crystal & system & theory & remark & result \\
\hline
ZrO$_2$:Sr (Pca2₁, 3.12% cation-site substitution, 1.56% of O sites vacant for charge balance) & (111) film at +2% biaxial strain, one quasi-random Zr31SrO63 cell & r²SCAN+rVV10 & - & crystal volume per cation-sublattice site 34.91 Å3; mean polar displacement of the anions from their fluorite sites 0.256 angstrom; in-plane film stress, averaged over the two in-plane directions (tensile > 0) 5.8 GPa \\
B3-type GaN with cation-site occupancies of 8.33% Zn and 8.33% Zr & stress-free, one quasi-random Ga40Zn4Zr4N48 cell & r²SCAN+rVV10 & - & crystal volume per cation-sublattice site 23.37 Å3 \\
wurtzite-type AlN with erbium substituted on 41.7% of the cation sites & stress-free, one quasi-random Al28Er20N48 cell, lowest unconstrained path found for polarization reversal in 48 formula units & r²SCAN+rVV10 & 4f levels left out & saddle-point volume per cation site 26.26 Å3; axial ratio c/a at the transition state 1.507; calculated band gap (at the transition state) 2.78 eV \\
polar orthorhombic (Pca21) HfO2 with Al on 3.12% of the cation sites and Ta on 3.12% of the cation sites & stress-free, one quasi-random Hf30AlTaO64 cell, uniform polarization reversal through the tetragonal structure & r²SCAN+rVV10 & the tetragonal structure is distorted & saddle-point volume per cation site 33.21 Å3; calculated band gap (at the transition state) 4.42 eV \\
zb-Al$_{0.75}$Sc$_{0.25}$N:Zr with Zr on 6.25% of cation sites and compensating cation vacancies on 2.08% & stress-free, one quasi-random Al32Sc12Zr3N48 cell & r²SCAN+rVV10 & - & crystal volume per cation-sublattice site 23.33 Å3 \\
Hf$_{0.5}$Zr$_{0.5}$O$_2$:Ca (Pca2₁, 3.12% cation-site substitution, 1.56% of O sites vacant for charge balance) & (001) film at +2% biaxial strain, one quasi-random Zr16Hf15CaO63 cell, uniform polarization reversal through the tetragonal structure & r²SCAN+rVV10 & the tetragonal structure is no minimum here, so the path may pass by others & saddle-point volume per cation site 34.65 Å3; calculated band gap (at the transition state) 4.26 eV \\
planar-constrained hexagonal h-Ga$_{0.75}$Sc$_{0.25}$N with 12.5% of the cations replaced by Gd & stress-free, one quasi-random Ga30Sc12Gd6N48 cell & r²SCAN+rVV10 & - & crystal volume per cation-sublattice site 24.78 Å3; lattice parameter ratio c/a 1.330 \\
wurtzite AlN with Y on 16.7% of the cation sites & (0001) film at +2% biaxial strain, one quasi-random Al40Y8N48 cell & r²SCAN+rVV10 & - & crystal volume per cation-sublattice site 23.37 Å3; lattice parameter ratio c/a 1.518; ⟨u⟩ 0.3944; in-plane film stress, averaged over the two in-plane directions (tensile > 0) 6.8 GPa \\
antipolar orthorhombic (Pbca) Hf0.5Zr0.5O2 with Fe on 6.25% of the cation sites and compensating vacancies on 1.56% of the O sites & stress-free, one quasi-random Hf15Zr15Fe2O63 cell & r²SCAN+rVV10 & - & crystal volume per cation-sublattice site 33.12 Å3; total magnetization of the cell, spin only, initialized ferromagnetically 10 μ_B \\
wurtzite Al0.75Sc0.25N with Ca on 2.08% of the cation sites and Hf on 2.08% of the cation sites & stress-free, one quasi-random Al34Sc12HfCaN48 cell, uniform polarization reversal through the layered hexagonal structure & r²SCAN+rVV10 & - & saddle-point volume per cation site 21.81 Å3; axial ratio c/a at the transition state 1.288; calculated band gap (at the transition state) 2.32 eV \\
V- and N-doped o-Hf$_{0.5}$Zr$_{0.5}$O$_2$ (Pca2₁), V on 12.5% of cation sites and N on 6.25% of anion sites & stress-free, one quasi-random Hf14Zr14V4O60N4 cell, uniform polarization reversal with oxygen crossing the cation planes, through Pbcm & r²SCAN+rVV10 & - & saddle-point volume per cation site 32.20 Å3; calculated band gap (at the transition state) 1.24 eV \\
planar-constrained hexagonal h-AlN with 8.33% of the cations replaced by In & clamped to the wurtzite phase's (0001) plane at +2% biaxial strain, one quasi-random Al44In4N48 cell & r²SCAN+rVV10 & - & crystal volume per cation-sublattice site 19.56 Å3; lattice parameter ratio c/a 1.377; in-plane film stress, averaged over the two in-plane directions (tensile > 0) -19.3 GPa \\
wurtzite-type AlN with scandium substituted on 50% of the cation sites & (0001) film at 0% biaxial strain, one quasi-random Al24Sc24N48 cell & r²SCAN+rVV10 & - & crystal volume per cation-sublattice site 23.89 Å3; lattice parameter ratio c/a 1.423; ⟨u⟩ 0.4207; in-plane film stress, averaged over the two in-plane directions (tensile > 0) 0.0 GPa \\
polar orthorhombic (Pca21) ZrO$_2$ with 12.5% Ce on the cation sites, the dopants filling adjacent cation planes in turn, normal to the b axis & stress-free, Zr28Ce4O64 cell, uniform polarization reversal with oxygen crossing the cation planes, through Pbcm & r²SCAN+rVV10 & - & saddle-point volume per cation site 33.96 Å3; calculated band gap (at the transition state) 2.26 eV \\
antipolar orthorhombic (Pbca) HfO2 with N on 9.38% of the anion sites and compensating vacancies on 4.69% of the O sites & stress-free, Hf32O55N6 cell & r²SCAN+rVV10 & - & crystal volume per cation-sublattice site 32.92 Å3 \\
P6_3mc AlN & (0001) film at -1% biaxial strain, lowest unconstrained path found for polarization reversal in 48 formula units & r²SCAN+rVV10 & - & saddle-point volume per cation site 20.79 Å3; axial ratio c/a at the transition state 1.655; calculated band gap (at the transition state) 4.59 eV \\
wurtzite-type AlN with lutetium substituted on 8.33% of the cation sites & (0001) film at 0% biaxial strain, one quasi-random Al44Lu4N48 cell, lowest unconstrained path found for polarization reversal in 48 formula units & r²SCAN+rVV10 & - & saddle-point volume per cation site 21.85 Å3; axial ratio c/a at the transition state 1.605; calculated band gap (at the transition state) 4.01 eV \\
V- and N-doped o-HfO$_2$ (Pca2₁), V on 3.12% of cation sites and N on 1.56% of anion sites & stress-free, one quasi-random Hf31VO63N cell, uniform polarization reversal through the tetragonal structure & r²SCAN+rVV10 & the tetragonal structure is distorted & saddle-point volume per cation site 33.38 Å3; calculated band gap (at the transition state) 2.58 eV \\
Hf$_{0.5}$Zr$_{0.5}$O$_2$:Zn (Pca2₁, 3.12% cation-site substitution, 1.56% of O sites vacant for charge balance) & (001) film at 0% biaxial strain, one quasi-random Zr16Hf15ZnO63 cell & r²SCAN+rVV10 & - & crystal volume per cation-sublattice site 33.52 Å3; mean polar displacement of the anions from their fluorite sites 0.272 angstrom; in-plane film stress, averaged over the two in-plane directions (tensile > 0) 0.0 GPa \\
polar orthorhombic (Pca21) ZrO$_2$ with Ce on 6.25% of the cation sites & (001) film at -3% biaxial strain, one quasi-random Zr30Ce2O64 cell & r²SCAN+rVV10 & - & crystal volume per cation-sublattice site 33.05 Å3; mean polar displacement of the anions from their fluorite sites 0.302 angstrom; in-plane film stress, averaged over the two in-plane directions (tensile > 0) -14.6 GPa \\
GaN (wurtzite), Li content 12.5% and Si content 25% of cation sites & stress-free, one quasi-random Ga30Si12Li6N48 cell & r²SCAN+rVV10 & - & crystal volume per cation-sublattice site 21.29 Å3; lattice parameter ratio c/a 1.627; ⟨u⟩ 0.3768 \\
polar orthorhombic (Pca21) HfO2 with Sc on 3.12% of the cation sites and Ta on 3.12% of the cation sites & stress-free, one quasi-random Hf30ScTaO64 cell & r²SCAN+rVV10 & - & crystal volume per cation-sublattice site 33.01 Å3; mean polar displacement of the anions from their fluorite sites 0.285 angstrom \\
Hf$_{0.5}$Zr$_{0.5}$O$_2$:Gd (Pca2₁, 6.25% cation-site substitution, 1.56% of O sites vacant for charge balance) & (001) film at -3% biaxial strain, one quasi-random Hf15Zr15Gd2O63 cell, uniform polarization reversal with the polar and spacer layers swapping roles & r²SCAN+rVV10 & 4f levels left out & saddle-point volume per cation site 32.56 Å3; calculated band gap (at the transition state) 3.99 eV \\
wurtzite-type GaN with scandium substituted on 41.7% of the cation sites & stress-free, one quasi-random Ga28Sc20N48 cell, lowest unconstrained path found for polarization reversal in 48 formula units & r²SCAN+rVV10 & - & saddle-point volume per cation site 25.04 Å3; axial ratio c/a at the transition state 1.503; calculated band gap (at the transition state) 2.56 eV \\